BaSb8 (P-1) was studied in G₀W₀@r2SCAN, where its G0W0 onset of fast impact ionisation for electrons equals 3.26 eV, its one-shot GW band gap adopted for the impact-ionization rate calculation equals 0.53 eV, its onset energy of fast impact ionization for holes (G0W0) equals 2.8 eV and its hot-electron lifetime 15 eV above the conduction band edge (G0W0) equals 0.42 fs.
As measured, SnSe (Pnma) has a band gap of 0.9 eV (Pnma, indirect). Within G₀W₀@r2SCAN, α-SnSe (Pnma) is found to have a G0W0 onset of fast impact ionisation for electrons of 4.22 eV, a one-shot GW band gap adopted for the impact-ionization rate calculation of 1.28 eV, an onset energy of fast impact ionization for holes (G0W0) of 3.8 eV and a hot-electron lifetime 15 eV above the conduction band edge (G0W0) of 0.47 fs.
Within G₀W₀@r2SCAN, HgLi2SiSe4 (I-42m) is found to have a G0W0 onset of fast impact ionisation for electrons of 7.08 eV, a one-shot GW band gap adopted for the impact-ionization rate calculation of 2.65 eV, an onset energy of fast impact ionization for holes (G0W0) of 4.2 eV and a hot-electron lifetime 15 eV above the conduction band edge (G0W0) of 0.74 fs.
Within G₀W₀@r2SCAN, xenotime-type LuAsO4 is found to have a G0W0 onset of fast impact ionisation for electrons of 12.69 eV, a one-shot GW band gap adopted for the impact-ionization rate calculation of 7.05 eV, an onset energy of fast impact ionization for holes (G0W0) of 17.7 eV and a hot-electron lifetime 15 eV above the conduction band edge (G0W0) of 3.07 fs.
Zn2Sn2As3P (C2) was studied in G₀W₀@r2SCAN, where its G0W0 onset of fast impact ionisation for electrons equals 5.11 eV, its one-shot GW band gap adopted for the impact-ionization rate calculation equals 0.96 eV, its onset energy of fast impact ionization for holes (G0W0) equals 4.0 eV and its hot-electron lifetime 15 eV above the conduction band edge (G0W0) equals 0.51 fs.
Within G₀W₀@r2SCAN, KSbP2Se6 (P21) is found to have a G0W0 onset of fast impact ionisation for electrons of 5.39 eV, a one-shot GW band gap adopted for the impact-ionization rate calculation of 2.96 eV, an onset energy of fast impact ionization for holes (G0W0) of 4.2 eV and a hot-electron lifetime 15 eV above the conduction band edge (G0W0) of 0.56 fs.
HfBr2 (R3m) was studied in G₀W₀@r2SCAN, where its G0W0 onset of fast impact ionisation for electrons equals 3.01 eV, its one-shot GW band gap adopted for the impact-ionization rate calculation equals 1.23 eV, its onset energy of fast impact ionization for holes (G0W0) equals 6.0 eV and its hot-electron lifetime 15 eV above the conduction band edge (G0W0) equals 0.54 fs.
ordered ZnSnSb1.5P0.5 (C2) was studied in G₀W₀@r2SCAN, where its G0W0 onset of fast impact ionisation for electrons equals 4.04 eV, its one-shot GW band gap adopted for the impact-ionization rate calculation equals 0.57 eV, its onset energy of fast impact ionization for holes (G0W0) equals 3.5 eV and its hot-electron lifetime 15 eV above the conduction band edge (G0W0) equals 0.48 fs.